Calculated properties

titanium oxide TiO2 [P3_121, No. 152], -0.5% uniaxial strain along [0001]
functional: GFN1-xTB (tight binding)
average electron effective mass: 1.99 m_e
observed: unstrained TiO2 (anatase, I41/amd): electron mass 1 m_e (approximate)

copper indium aluminum oxide Cu2InAlO4 [Imm2, No. 44]
functional: DFT-LDA
average electron effective mass: 0.53 m_e

scandium indium nitride Sc2InN3 [P-3m1, No. 164], -2% uniaxial strain along [0001]
functional: r²SCAN
average electron effective mass: 0.55 m_e

HgZnSiSe2S2 [P-4, No. 81], +3% biaxial strain in the (110) plane
functional: PBE+D3(BJ)
average electron effective mass: 0.19 m_e

Cd4SeTe3 [Cm, No. 8]
functional: GGA-PBE
average electron effective mass: 0.05 m_e

Ge3Cl8 [P21/c], -1.6% uniaxial strain along [010]
functional: DFT-LDA
remark: doubtful
average electron effective mass: 1.68 m_e

lead bismuth tin oxide PbBi2SnO6 [R3, No. 146], +2% biaxial strain in the (10-10) plane
functional: DFT-LDA
remark: doubtful: the k-points may have missed a band edge, or a crossing of bands
average electron effective mass: 0.79 m_e

Ga3AlP4 [R3m], +1.2% biaxial strain in the (0001) plane
functional: revTPSS
remark: doubtful
average electron effective mass: 0.40 m_e

Pb2SSe [Amm2, No. 38]
functional: rev-vdW-DF2
average electron effective mass: 0.14 m_e

lead zirconium titanium oxide Pb2ZrTiO6 [P4/mmm, No. 123], at 7.5 GPa
functional: r2SCAN+rVV10
average electron effective mass: 0.77 m_e

Sn3PO4F3 [R3, No. 146], +0.5% biaxial strain in the (0001) plane
functional: GGA-PBE
average electron effective mass: 0.87 m_e

Suzuki phase Li6MgF8, +2% biaxial strain in the (110) plane
functional: PBEsol+D3
average electron effective mass: 0.71 m_e

defect chalcopyrite HgGa2Se4 [I-4, No. 82]
functional: PBE+D3(BJ)
average electron effective mass: 0.11 m_e

ScGa2AlO6 [Cm], at 3 GPa
functional: GLLB-SC
average electron effective mass: 0.39 m_e

Pb2HfZrO6 [P4/mmm]
functional: GGA-PBEsol
remark: doubtful: the result may have an error that comes from the set-up or the analysis
average electron effective mass: 0.26 m_e

vanadium iron antimonide VFeSb [F-43m, No. 216]
functional: GGA-PBEsol
average electron effective mass: 0.51 m_e